Simulation summary

When the a-SiO<sub>2</sub>/a-HfO<sub>2</sub> interface with Ba–Gd oxide interlayer (cation ratio 75:25) is calculated with DFT-r2SCAN (remark: a learned potential made the glass), the change in threshold voltage is -1.00 V, the increase in total thickness (Δd) is 3.06 Å and the formation energy per cation from the crystalline oxide is -1.15 eV.
When the a-SiO<sub>2</sub>/a-HfO<sub>2</sub> interface with Sr–Te oxide interlayer (cation ratio 75:25) is calculated with DFT-r2SCAN (remark: a learned potential made the glass), the change in threshold voltage is -1.18 V, the increase in total thickness (Δd) is 2.79 Å and the formation energy per cation from the crystalline oxide is -0.964 eV.
When the a-SiO<sub>2</sub>/a-HfO<sub>2</sub> interface with Al–Pa oxide interlayer (cation ratio 50:50) is calculated with DFT-r2SCAN (remark: a learned potential made the glass), the change in threshold voltage is 0.025 V, the increase in total thickness (Δd) is 2.63 Å and the formation energy per cation from the crystalline oxide is 0.327 eV.
When the a-SiO<sub>2</sub>/a-HfO<sub>2</sub> interface with Eu–Ho oxide interlayer (cation ratio 50:50) is calculated with DFT-r2SCAN (remark: a learned potential made the glass), the change in threshold voltage is -0.386 V, the increase in total thickness (Δd) is 2.61 Å and the formation energy per cation from the crystalline oxide is -0.129 eV.
When a-SiO<sub>2</sub>/BeO_x/a-HfO<sub>2</sub> is calculated with DFT-r2SCAN (remark: a learned potential made the glass), the change in threshold voltage is 0.151 V, the increase in total thickness (Δd) is 1.14 Å and the formation energy per cation from the crystalline oxide is 0.498 eV.
When amorphous SiO2/HfO2 with an oxide layer of Li is calculated with DFT-r2SCAN (remark: a learned potential made the glass), the change in threshold voltage is -0.852 V, the increase in total thickness (Δd) is 0.933 Å and the formation energy per cation from the crystalline oxide is -0.666 eV.
When the a-SiO<sub>2</sub>/a-HfO<sub>2</sub> interface with Al–Ta oxide interlayer (cation ratio 75:25) is calculated with DFT-r2SCAN (remark: a learned potential made the glass), the change in threshold voltage is 0.077 V, the increase in total thickness (Δd) is 2.30 Å and the formation energy per cation from the crystalline oxide is 0.328 eV.
When the a-SiO<sub>2</sub>/a-HfO<sub>2</sub> interface with Ba–Sc oxide interlayer (cation ratio 75:25) is calculated with DFT-r2SCAN (remark: a learned potential made the glass), the change in threshold voltage is -1.13 V, the increase in total thickness (Δd) is 2.88 Å and the formation energy per cation from the crystalline oxide is -1.11 eV.
When the a-SiO<sub>2</sub>/a-HfO<sub>2</sub> interface with Be–La oxide interlayer (cation ratio 75:25) is calculated with DFT-r2SCAN (remark: a learned potential made the glass), the change in threshold voltage is -0.192 V, the increase in total thickness (Δd) is 1.57 Å and the formation energy per cation from the crystalline oxide is 0.172 eV.
We ran DFT-r2SCAN on amorphous SiO2/HfO2 with an oxide layer of 75% Pm and 25% Sr (remark: a learned potential made the glass) and found that its change in threshold voltage is -0.764 V, its increase in total thickness (Δd) is 2.59 Å and its formation energy per cation from the crystalline oxide is -0.517 eV.
When a-SiO<sub>2</sub>/BaO_x/a-HfO<sub>2</sub> is calculated with DFT-r2SCAN (remark: a learned potential made the glass), the change in threshold voltage is -1.33 V, the increase in total thickness (Δd) is 3.11 Å and the formation energy per cation from the crystalline oxide is -1.42 eV.
We ran DFT-r2SCAN on the a-SiO<sub>2</sub>/a-HfO<sub>2</sub> interface with Nb–Sr oxide interlayer (cation ratio 50:50) (remark: a learned potential made the glass) and found that its change in threshold voltage is -0.762 V, its increase in total thickness (Δd) is 2.91 Å and its formation energy per cation from the crystalline oxide is -0.751 eV.
When the a-SiO<sub>2</sub>/a-HfO<sub>2</sub> interface with Ba–P oxide interlayer (cation ratio 75:25) is calculated with DFT-r2SCAN (remark: a learned potential made the glass), the change in threshold voltage is -1.17 V, the increase in total thickness (Δd) is 3.25 Å and the formation energy per cation from the crystalline oxide is -1.67 eV.
We ran DFT-r2SCAN on amorphous SiO2/HfO2 with an oxide layer of 50% B and 50% Be (remark: a learned potential made the glass) and found that its change in threshold voltage is -0.010 V, its increase in total thickness (Δd) is 1.63 Å and its formation energy per cation from the crystalline oxide is 0.317 eV.
When the a-SiO<sub>2</sub>/a-HfO<sub>2</sub> interface with La–Sr oxide interlayer (cation ratio 50:50) is calculated with DFT-r2SCAN (remark: a learned potential made the glass), the change in threshold voltage is -0.976 V, the increase in total thickness (Δd) is 2.75 Å and the formation energy per cation from the crystalline oxide is -0.782 eV.
When the a-SiO<sub>2</sub>/a-HfO<sub>2</sub> interface with Ba–La oxide interlayer (cation ratio 75:25) is calculated with DFT-r2SCAN (remark: a learned potential made the glass), the change in threshold voltage is -1.27 V, the increase in total thickness (Δd) is 3.08 Å and the formation energy per cation from the crystalline oxide is -1.21 eV.
When the a-SiO<sub>2</sub>/a-HfO<sub>2</sub> interface with Bi–Th oxide interlayer (cation ratio 75:25) is calculated with DFT-r2SCAN (remark: a learned potential made the glass), the change in threshold voltage is -0.613 V, the increase in total thickness (Δd) is 3.16 Å and the formation energy per cation from the crystalline oxide is -0.107 eV.
We ran DFT-r2SCAN on the a-SiO<sub>2</sub>/a-HfO<sub>2</sub> interface with Ba–Ho oxide interlayer (cation ratio 50:50) (remark: a learned potential made the glass) and found that its change in threshold voltage is -0.842 V, its increase in total thickness (Δd) is 2.82 Å and its formation energy per cation from the crystalline oxide is -0.800 eV.